Calculated properties

C4H12Br2CuN20 in P4nc, no. 104; HSE06+D3(BJ) (remark: without LO-TO splitting); highest-frequency Γ mode without LO–TO splitting 3638 1/cm
Sn3Si3C8 in R3m; PBEsol; average volume per atom 12.1 A^3/atom
CuSrSeF in P4/nmm, no. 129; r2SCAN; ΔEf -2.27 eV per atom
AuAgS in Ima2, no. 46; TPSS; photon energy at which the absorption coefficient reaches 10 μm⁻¹ 1.484 eV; reflectance at 589 nm 32.25 %; refractive index at a wavelength of 589 nm 3.351; imaginary refractive index (589 nm) 0.925; refractive index at a wavelength of 193 nm 1.610; imaginary refractive index (193 nm) 1.573
Mo4CrNb in Cmmm, no. 65; SevenNet-0 (machine-learned potential); ΔEf -0.02 eV per atom
ordered KCd0.5Zn0.5F3 in Fm-3m, no. 225; HLE16 (remark: doubtful); harmonic mean of the directional hole effective masses 1.359 m_0
Al2MgGeN4 in I-42m, no. 121; PBEsol; average volume per atom 11.2 A^3/atom
Pt2VHfSe8 in P2/m, no. 10, spin polarization neglected; rVV10; theoretical band gap 0.00 eV
Ti2S in P6_3/mmc, no. 194; r2SCAN; crystallographic density Dx 4.405 g/cm³; nearest-neighbor distance averaged over all atoms 2.467 angstrom; a-axis length 3.204 angstrom; c lattice constant 10.84 angstrom; average Ti-site bond length (3 nearest neighbors) 2.467 angstrom [lab value: Ti2S (Pnnm): density = 4.8 g/cm³]
PdNiCa2O6 in R-3, no. 148, 100% unlike-species pairs, R-3 ordering; r2SCAN-L; harmonic mean of the directional hole effective masses 4.623 m_0
ordered HgSnP1.5Sb0.5 in C2, no. 5; HSE06; theoretical band gap 0.00 eV
CdAg2Cl4 in C2/m, no. 12; r2SCAN; conduction-band effective mass 0.34 m_0
PtPdV in Fddd, no. 70; HSE06; theoretical band gap 0.00 eV
Sb2InSn in P4/mmm, no. 123, -1% equibiaxial strain in (001); r2SCAN+D3(BJ) (remark: doubtful); strain-induced change in total energy 2.712 meV per atom
Sc2BaS4O12 in P-1, no. 2; MACE-MPA-0 (machine-learned potential); wavenumber of the lowest-lying optical phonon at the Brillouin zone centre (negative if imaginary) 48.33 1/cm
In3Ni2Mn in P4/mmm, no. 123, P = 3 GPa; PBEsol; dilatation ΔV/V -2.376 %
Rh2VMg in Fm-3m, no. 225; LDA (VWN); magnetization M 0.06 μ_B/atom
Bi2MgO6 in P-31m, no. 162; HSE06; K0 109 GPa
SnCd4O5 in I4, no. 79; r2SCAN; a-axis length 7.397 angstrom; c lattice constant 5.020 angstrom; crystallographic density Dx 7.840 g/cm³; nearest-neighbor distance averaged over all atoms 2.238 angstrom
Nb5Pb in Cmmm; r2SCAN; DOS near EF (about ±0.2 eV) 0.786 states/eV per atom
SnGa2Rh2 in P-3m1, no. 164; RPA@r2SCAN (remark: doubtful: it includes the strain energy of another functional's geometry); ΔEf -0.48 eV per atom
AlAgSTe in I2_12_12_1, no. 24; M11; theoretical minimum direct energy gap 6.580 eV
CuAg2F4 in Cmce, no. 64; PBEsol+SOC; largest atomic spin magnetic moment 0.641 μ_B; largest magnitude of the atomic orbital moment μL 0.065 μ_B
CrNbF6 in P4/mmm, no. 123, same cell size and shape as NbMoF6; PBEsol+DMFT; largest long-lived d-shell local moment in the paramagnetic state 3.918 μ_B; largest instantaneous d-shell moment m_inst 3.947 μ_B